DFT results

## Co5Ni3Pt2 in Amm2
optPBE-vdW results
theoretical band gap: 0.00 eV

## TiSnSSe3 in Cm, +1% biaxial strain in the (100) plane
HSE06+D3(BJ) results
density of states within about 0.2 eV of the Fermi level: 0.105 states/eV per atom